DFT results

Calculations on LaCuMgSe3 (P2_1/m, #11) with r2SCAN meta-GGA yield a largest ω_LO among the polar modes of 271 1/cm.
Calculations on p-type carriers in CsNdS2 (R-3m, #166) with HSE06 hybrid DFT yield a peak τ-scaled power factor σS²/τ at room temperature under the constraint abs(S) ≥ 100 μV K⁻¹ of 14 ×10¹⁰ W/(m K² s).
Calculations on tetragonal inverse spinel Zn2GeO4 with r2SCAN meta-GGA yield a Zn-projected ⟨ω_ph⟩ of 188 1/cm, a Ge-projected ⟨ω_ph⟩ of 281 1/cm and an O-projected ⟨ω_ph⟩ of 479 1/cm.
Calculations on n-type conduction in Sc2MoO6 (P4_2/mnm, #136) with r²SCAN + spin-orbit coupling yield a S at carrier concentration 1e+18 cm⁻³ and T = 300 K of -674 uV/K, a S at carrier concentration 1e+19 cm⁻³ and T = 300 K of -475 uV/K, a S at carrier concentration 1e+20 cm⁻³ and T = 300 K of -280 uV/K and a S at carrier concentration 1e+21 cm⁻³ and T = 300 K of -108 uV/K.